Gd3OSc in #221, pressurized to 1.5 GPa by WC (remark: not the ground state) => magnetic moment per atom 4.31 Bohr magnetons per atom
Ba4O5Pb in #79, (001) biaxial strain, ε∥ = +3%, ε⊥ = 0 by PET-OMat-S (machine-learned potential) => E_strain 16.79 meV atom⁻¹, mean biaxial stress (tension positive) 3.802 GPa
BaMg4Ga2Al in P4/mmm by DFT-r2SCAN => formation energy per atom -0.21 eV/atom
AgAuIn2Te4 in #42 by DFT-r2SCAN => average volume per atom 35.2 A^3/atom